crystal  space group  case  functional  remark  result
TiGe  Cmmm  -  SCAN+rVV10  -  volume 15.6 Å3/atom
LuAu₂  P6/mmm  +3.6% uniaxial strain along [0001]  r²SCAN  without LO-TO splitting  highest phonon wavenumber at q = 0 (without LO–TO splitting) 157 1/cm